AlB2-type ZrB2; r²SCAN; shear modulus 238 GPa; Young's modulus 538 GPa; vs lab value: shear modulus 220 GPa (ceramic), Young's modulus 490 GPa (ceramic, >95% dense)